First-principles data

formula & symmetry & case & method & remark & isotropic hyperfine interaction with the ²⁹Si nucleus [MHz] & axial spin-dipolar term b of the ²⁹Si A-tensor (A∥ = a$_{iso}$ + 2b) [MHz] \\
\hline
diamond cubic Si & Fd-3m & vacancy of Si next to interstitial F, charge 0, spin 1/2, about Cs symmetry, nucleus: Si with 4 Si at 2.35 to 2.36 Å, 3.74 Å from the atom with the most spin, mean of 2 alike & hybrid DFT (HSE06) & the isotropic part lacks core polarization & -32.5 & -3.80 \\